We ran r²SCAN on Ni2ZnIn2 in P-3m1 and found that its unscreened intraband plasma energy is 5.78 eV, its minimum unscreened plasma energy over polarizations is 5.32 eV, its energy of the lowest plasmon mode is 12.78 eV, its total solar absorptance of an opaque surface is 43 %, its fraction of daylight transmitted by a 10-nm-thick film is 27 % and its energy width ΔE of the hyperbolic window is 0.00 eV.
We ran r²SCAN on Co3 Ga2 Ge2 in Immm and found that its unscreened intraband plasma energy is 4.82 eV, its minimum unscreened plasma energy over polarizations is 3.25 eV, its energy of the lowest plasmon mode is 19.03 eV, its total solar absorptance of an opaque surface is 49 %, its fraction of daylight transmitted by a 10-nm-thick film is 31 % and its energy width ΔE of the hyperbolic window is 0.00 eV.
When Ti2IrPd in Fm-3m is calculated with r²SCAN, the unscreened intraband plasma energy is 4.70 eV, the energy of the lowest plasmon mode is 11.44 eV, the total solar absorptance of an opaque surface is 43 %, the fraction of daylight transmitted by a 10-nm-thick film is 39 % and the average interband ε₂ between 800 and 2500 nm is 43.
We ran r²SCAN on N3 Ru1 Sr1 in P2/m and found that its unscreened intraband plasma energy is 2.71 eV, its minimum unscreened plasma energy over polarizations is 1.47 eV, its energy of the lowest plasmon mode is 10.73 eV, its −Re(ε)/Im(ε) at a wavelength of 633 nm is 0.11, its total solar absorptance of an opaque surface is 53 % and its fraction of daylight transmitted by a 10-nm-thick film is 32 %.